Computed values

r²SCAN gives Rh6ZnGa5 (space group Cmmm) a gallium 4p occupation number per atom of 2.1 and a mean energy of the filled gallium 4p states measured from the Fermi level of -4.76 eV. r2SCAN+rVV10 predicts that Cs2KCd2Br7 (space group I4/mmm) has a bromine 4p occupation number per atom of 5.7 and a band center ε_4p − E_VBM of occupied Br states of -1.24 eV.